Calculated properties

We ran GFN1-xTB (tight binding) on MoNbSe4 (space group P-6m2, hexagonal) (remark: doubtful: it relaxed to a cell whose proportions differ from the given one's by over 8%) and found that its density of electronic states g(E) within roughly 0.4 eV on either side of the Fermi level is 0.551 states/eV per atom.